Simulation summary

[transition-state theory on rev-vdW-DF2//r2SCAN+rVV10] clean (110) facet of Mo, reaction Mo(NtBu)2(NMe2)2 → Mo(NtBu)(NMe2)2* + NtBu* (Mo(NtBu)2(NMe2)2 = bis(tert-butylimido)bis(dimethylamido)molybdenum) at a full inhibitor layer of pyridine (bound by pyridine → C5H4N* + ½ H2; 4.6 per nm²), 1.54 nm² slab cell, gas phase at 10 Pa (remark: not checked against measurements; from a constrained structure, not a true saddle; the inhibitors move aside, over an unknown barrier; with estimated vibrations): log10 of the rate constant of the reaction from the adsorbed state in s⁻¹ (250 °C) = -76.8
[RPBE//rev-vdW-DF2] atomic carbon adsorbed on ruthenium (0001) with oxygen preadsorbed at 11.8 atoms/nm², slab area 1.02 × 10⁻¹⁴ cm² per cell (remark: the same calculation in rev-vdW-DF2 missed its lab check on clean surfaces): formation energy (against CH4(g) and H2(g)) = 3.00 eV, change in adsorption energy from the clean surface (positive if weaker) = 1.54 eV